Calculated properties

compound  system  method  remark  formation energy at the electrode's Fermi level (against O2 molecules) [eV]  scavenging energy to move this site's O into the electrode (negative if favourable) (between the electrode's inner atoms) [eV]  scavenging energy to move this site's O into the electrode (negative if favourable) (in a vacancy of C that the electrode already has) [eV]  energy to move this site's O to the nearer interface (negative if favourable) [eV]
oxygen vacancy in a stack of (001)-oriented monoclinic HfO2 between two Ti3AlC(001) electrodes  9.3 angstrom from the electrode's outer atomic plane at interface no. 2, inside monoclinic HfO2, bonding partners 4 Hf, 7.5×10¹³ per square centimetre  DFT (r2SCAN)  one site in one model; not checked against measurements  6.78  2.62  1.16  1.39